| Compound | Space group | System | Method | Remark | Result |
|---|---|---|---|---|---|
| BaSrPb4O6 | Amm2 | - | r2SCAN | doubtful | harmonic mean of the directional hole effective masses 0.670 m_0 |
| calcium fluorotitanate (CaTiF6) | Fm-3m | +1% biaxial strain in the (001) plane | HSE06 | doubtful | harmonic mean of the directional hole effective masses 4.936 m_0 |
| AgCuS4Sb2 | Pmn2_1 | - | PBEsol | - | harmonic mean of the directional hole effective masses 1.814 m_0 |
| lutetium orthoaluminate (LuAlO3) | R3m | on the lattice of BiAlO3 | PBEsol | - | harmonic mean of the directional hole effective masses 1.027 m_0; median optical transition energy 8.430 eV |
| C11H17NO3 | P1 | -0.75% uniaxial strain along [001] | HSE06+D3(BJ) | doubtful | harmonic mean of the directional hole effective masses 5.811 m_0 |
| C4Ga4Si | P6_3mc | -0.75% biaxial strain in the (0001) plane | GLLB-SC | - | harmonic mean of the directional hole effective masses 0.580 m_0 |
| SrCaTi2O6 | I-42m | - | PBEsol | doubtful | harmonic mean of the directional hole effective masses 1.826 m_0 |
| pentaboron nonahydride (B5H9) | I4mm | - | optB88-vdW | doubtful | harmonic mean of the directional hole effective masses 1.944 m_0 |
| C9H4Cl3IO | P-1 | - | N12 | - | harmonic mean of the directional hole effective masses 2.706 m_0 |
| NaAg2AlF6 | Fm-3m | - | PBEsol | doubtful | harmonic mean of the directional hole effective masses 3.383 m_0 |
| C9H8ClNO3 | P-1 | - | LDA | doubtful | harmonic mean of the directional hole effective masses 5.428 m_0 |
| AlIn3N5Y | Imm2 | - | LDA | - | harmonic mean of the directional hole effective masses 0.617 m_0 |